Computed values

- wurtzite ZnSe [P63mc]: r²SCAN+rVV10 net magnetization 0.0 μB per atom
- Ti$_3$Sn$_7$O$_{20}$ (titanium tin oxide) [Cmmm]: BSE on r²SCAN O K-edge linear dichroism 2.27 Mb, BSE core-exciton binding energy of the first O K-edge peak 0.9 eV
- AlSb [F-43m]: an optimally tuned hybrid (PBE-based, with a spin-orbit correction) theoretical difference between the minimum direct gap and the fundamental gap with the optimally tuned hybrid functional 0.45 eV
- SrScIO$_6$ [P$\bar{3}$1c]: r2SCAN meta-GGA shear modulus G 44 GPa, elastic modulus (E) 114 GPa
- apatite Ca$_5$(PO$_4$)$_3$F: r²SCAN, averaged at 300 K, over all directions average effective mass of holes 11.00 m₀
- Tm-Ru-Zn compound Tm$_2$RuZn$_3$ [R$\bar{3}$m]: r²SCAN with the coupling to phonons electronic specific heat coefficient γ calculated with r2SCAN 9.34 mJ/(mol K²)
- InSnTe [R-3m]: r2SCAN meta-GGA net magnetization 0.0 μB per atom
- AgAlTeS [Cc]: a fit to the RPA's screening (on r²SCAN's bands) inverse screening radius 1.21 Å⁻¹